DFT results

| crystal | symmetry | system | method | remark | result |
|---|---|---|---|---|---|
| amorphous SiO₂ with 4.1 OH/nm² | - | band of the antisymmetric C-H stretch of CH3 bonded to Si (2 modes per cell) at the reacting site after the step O-H* + SiMe2(NMe2)2 → O-SiMe(NMe2)2* + CH4, slab model with a cell area of 1.5 nm² | rev-vdW-DF2 | such values missed their lab check in r2SCAN+rVV10; one small patch, and a learned potential made the glass; the product may have lower forms | harmonic freq. (intensity-weighted avg.) 3017 cm^-1 |
| monoclinic hafnium(IV) oxide | - | nearest-neighbor Nᵢ–Si_Hf pair, charge +2, C1 symmetry, local vibrational mode: the highest of 4 | RPBE at r2SCAN's lattice | its lab check passed, but had no case like this | harmonic vibrational frequency 1292 cm^-1 |
| diamond cubic elemental silicon | Fd3̄m | nearest-neighbor B_Si–As_Si pair, charge 0, C3v symmetry, local vibrational mode: the highest of 2, 2-fold degenerate | PBEsol at r2SCAN's lattice | - | harmonic vibrational frequency (64-site supercell, single k-point) 628 cm^-1 |
| gaseous BiH2⁻ | - | singlet, anion of: bismuth dihydride | ωB97X-D3(BJ) | - | harmonic vibrational wavenumber (mode 1 of 3, in increasing order) 773 cm^-1; harmonic vibrational wavenumber (mode 2 of 3, in increasing order) 1735 cm^-1; harmonic vibrational wavenumber (mode 3 of 3, in increasing order) 1737 cm^-1 |